Calculated properties

When the etch step (*N)3SiF + HCl(g) → (*N)2SiClF + *NH (HCl breaking the Si-N back bond) on NH2/NH-terminated β-Si3N4(10-10) (4.5 NH2/nm², 4.5 NH/nm²) (1.32 nm² cell) is calculated with r2SCAN+rVV10 (remark: not checked against measurements; a proton is already shared or passed in the adsorbed state), the adsorption energy E_ads before reaction (negative = exothermic) is -1.33 eV.
When the etch step (*NH)Si(CH3)3 + HF(g) → *NH2 + SiF(CH3)3(g) (HF breaking the last Si-N back bond) on (101)-oriented α-cristobalite SiO2 with 4.9 single surface silanol groups per square nanometer (1.63 nm² cell) is calculated with r2SCAN+rVV10 (remark: not checked against measurements; a proton is already shared or passed in the adsorbed state), the adsorption energy E_ads before reaction (negative = exothermic) is -0.87 eV.
We ran RPBE//r2SCAN+rVV10 on the etch step (*Ge)2(*GeH)Ge• + CH3F(g) → (*Ge)2(*GeH)GeF + CH3(g) (the dangling bond taking F from CH3F) on Ge(100)-(2×1), with one H on each dimer atom (1.28 nm² cell) (remark: not checked against measurements) and found that its adsorption energy E_ads before reaction (negative = exothermic) is 0.14 eV, its ΔE (separated reactants → separated products) is 0.17 eV, its ΔE_rxn from isolated reactants to adsorbed products (before desorption) is 0.39 eV and its desorption energy of the gas-phase product is -0.21 eV.
When the etch step HCl(g) → Cl (on 1 Al) + H (on 1 O), with the surface's O-Al and O-Al parted (HCl splitting its H-Cl bond, starting over Al and O) on a-Al2O3 surface at a coverage of 7.2 F nm⁻² (1.11 nm² cell) is calculated with HSE06-D3(BJ)//r2SCAN+rVV10 (remark: not checked against measurements; one patch of a glass that a learned potential made; the surface is metastable, as it has a lower form), the adsorption energy E_ads before reaction (negative = exothermic) is -0.67 eV.
When the reaction Si-H* + FeCp2 → Si-Fe(C5H5)* + CpH (ligand exchange on a hydrogen-ended surface) on silicon (100)-(2×1) surface, dimer dangling bonds each saturated by one H (1.18 nm² cell) is calculated with HSE06-D3(BJ)//r2SCAN+rVV10 (remark: not checked against measurements), the E_ads before reaction (negative = bound) is -0.61 eV and the energy of reaction from isolated reactants to adsorbed products, before any product desorbs is 1.38 eV.